Computed values

18H-SiC (P3m1), -1% biaxial strain in the (11-20) plane by Tersoff (force field) → energy relative to the unstrained cell 3.709 meV/atom, mean in-plane stress, positive in tension -5.998 GPa
CO₄Si (Cmmm, #65), 8 GPa by GW (G₀W₀@PBE) → theoretical band gap 3.72 eV
Ca₂O₆SnTa (P4/mmm, #123) by MACE-MPA-0 (machine-learned potential) (remark: without LO-TO splitting) → highest zone-center phonon frequency 650 cm⁻¹
BiIn3Se2Te4 (Cm) by DFT-LDA (remark: doubtful) → density of states within about 0.2 eV of the Fermi level 0.231 states/eV per atom
CoNi₃Si₈ (Pmmm, #47), 10 GPa by DFT-LDA → volume 11.8 Å³ per atom
InN₄Sc₂Y (I4̄m2, #119), (001) biaxial strain, ε = -0.75% by r²SCAN+D3(BJ) → theoretical band gap 1.15 eV
HfO₆Ti₂ (C222, #21), 2 GPa by GGA-PBE → longest distance from Ti to its first shell of neighbours 1.811 Å, change in volume -2.593 %
AlLa₂LuO₆ (C2/m, #12), under uniaxial strain of -0.8% in the [001] direction by DFT-LDA → hole mass (harmonic mean over directions) 1.355 m_e, energy relative to the unstrained cell 0.709 meV/atom, uniaxial stress, positive in tension -2.166 GPa
AgSe₆Ti₃ (P3̄m1, #164) by PBE+D3(BJ) → density of states within about 0.2 eV of the Fermi level 0.455 states/eV per atom
ScSn₂Ta (Pmn2₁, #31) by GGA-PBEsol → formation energy -0.15 eV per atom
ordered K₀.₈Na₀.₂Cl (Immm, #71), 4 GPa by GGA-PBE → enthalpy relative to the I4/m structure -0.250 meV/atom
Ir₃O₈W (C2/m, #12), (100) biaxial strain, ε = +0.75% by GGA-PBE → density of states within about 0.4 eV of the Fermi level 0.420 states/eV per atom
Mo₅Ti (P4/mmm, #123), under uniaxial strain of +1% in the [100] direction by GGA-PBE → lattice constant c 9.494 Å, density 9.192 g/cm³, mean distance to the nearest neighbour 2.730 Å, shortest distance from Mo to its first shell of neighbours 2.717 Å, longest distance from Mo to its first shell of neighbours 2.764 Å, mean transverse strain -0.278 %
GeO₈Si₂Ti (Immm, #71), +2% (100) biaxial strain, out-of-plane dimension fixed by rigid-ion Morse (force field) → energy relative to the unstrained cell 12.65 meV/atom, mean in-plane stress, positive in tension 10.33 GPa
HfMoS₄Se₄W₂, two-dimensional structure by GGA-PBE → density of states within about 0.2 eV of the Fermi level 0.407 states/eV per atom
MoSi₄Ti₃ (Pmmm, #47), (010) biaxial strain, ε = -2.25% by GGA-PBEsol (remark: doubtful) → energy relative to the unstrained cell 14.77 meV/atom
Ta5CrC6 (Cmmm) by WC → volume 10.7 Å³ per atom
ordered In₀.₅Ga₀.₅AlO₃ (Cm, #8), (010) biaxial strain, ε = +1.5% by GGA-PBEsol → energy relative to the unstrained cell 4.768 meV/atom, mean in-plane stress, positive in tension 4.937 GPa
Ge (germanium) by MACE-MPA-0 (machine-learned potential) → transverse speed of sound in a polycrystal 2.867 km/s, elastic Debye temperature 331.7 K [lab value: transverse speed of sound 3.1 km/s (293 K), Debye temperature 378 K (diamond, 0 K)]
SnSi4CGe4 (R3m) by PET-MAD-S 1.6 (machine-learned potential) → formation energy 0.30 eV per atom
BiSb₃Se₃Te₃ (R3m, #160), 6 GPa by r²SCAN+D3(BJ) → lattice constant a 4.062 Å, lattice constant c 56.50 Å, density 7.369 g/cm³, mean distance to the nearest neighbour 2.898 Å, shortest distance from Se to its first shell of neighbours 2.772 Å, longest distance from Se to its first shell of neighbours 3.009 Å
ordered W₀.₇₅Mo₀.₂₅O₃ (Pmm2, #25), (001) biaxial strain, ε = -1.6% by GGA-PBEsol (remark: without LO-TO splitting) → highest zone-center phonon frequency 1077 cm⁻¹
N₃Sc₂Y (P3̄m1, #164) by PET-MAD-S 1.6+D3(BJ) (machine-learned potential) (remark: without LO-TO splitting) → highest zone-center phonon frequency 645 cm⁻¹
ordered WVGe₁.₅Si₂.₅ (Pm, #6) by GGA-PBEsol → density of states within about 0.4 eV of the Fermi level 0.324 states/eV per atom
ordered Na₀.₂₅K₀.₇₅H (Pmmm, #47) by DFT-LDA → bulk modulus 19 GPa
Ni₃Pd₂PtSi₃ (Amm2, #38), (010) biaxial strain, ε = +0.8% by PET-OMAD-S (machine-learned potential) → energy relative to the unstrained cell 1.189 meV/atom, mean in-plane stress, positive in tension 1.851 GPa
Cs₂F₃Rb (I4/mmm, #139) by GGA-PBE → volume 27.1 Å³ per atom
ordered Sn₀.₅Ge₀.₅TiO₄ (P3, #143), 6 GPa by HSEsol → theoretical smallest direct gap 5.448 eV
ordered Hg₀.₅Zn₀.₅S (R3m, #160), (0001) biaxial strain, ε = +3% by GGA-PBE → lowest optical phonon at the zone centre (negative if imaginary) 38.65 cm⁻¹
ordered TlInI₀.₅Cl₀.₅Br (P4mm, #99) by LAK → hole mass (harmonic mean over directions) 0.481 m_e
CoIrRu (Imm2, #44), under uniaxial strain of -1.6% in the [001] direction by GGA-PBE → longest distance from Co to its first shell of neighbours 2.678 Å, mean transverse strain 0.390 %
InGa2AlSb4 (R3m), -3% biaxial strain in the (0001) plane by GGA-PBEsol → energy relative to the unstrained cell 19.41 meV/atom, mean in-plane stress, positive in tension -3.530 GPa